Simulation summary

gas-phase reaction HfCl3(OAc) → HfCl3 + OAc / PBE0-D3(BJ) / shortest Hf-O distance to the leaving group in the reactant geometry: 2.133 Å / longest Hf–O distance to the leaving group in the reactant: 2.195 Å / total WMBO to the leaving ligand: 0.91 / Σq_Bader over the atoms of the leaving ligand, reactant state: -0.67 e / electronic dissociation energy to unrelaxed fragments: 582 kJ mol⁻¹
a-InGaZnO (In:Ga:Zn = 1:3:6), Zn atom (bonded to 4 O; 2.60 Å from the defect) at interstitial H (charge -1; as a hydroxyl; nearest metals Zn at 2.5 Å, Zn at 2.5 Å, Zn at 2.6 Å, Zn at 2.8 Å and Zn at 3.0 Å) / LAK on r2SCAN geometries (remark: such values missed their lab check; a learned potential made the glass; it may ionize in a larger cell; metals trap two of the electrons, and in HSE06 such forms are almost never as stable as charge +1) / ⁶⁷Zn quadrupole coupling constant (C_Q): 32.4 MHz